| Crystal | Symmetry | Theory | Energy of formation [eV per atom] |
|---|---|---|---|
| SrCaY4O8 | F-43m | DFT-PBEsol | -3.43 |
| Cd3Hg2S5 | Imm2 | DFT-r2SCAN | -0.55 |
| Cs4Sr2Cl4IBr3 | Amm2 | MACE-MPA-0 (machine-learned potential) | -2.19 |
| NbPd | P2/m | MACE-MPA-0 (machine-learned potential) | -0.29 |